Calculated properties

| crystal | symmetry | theory | cell volume per atom [Å³ per atom] |
|---|---|---|---|
| AgIn<sub>2</sub>AsTe<sub>2</sub> | I-4m2 | HSE12s | 32.1 |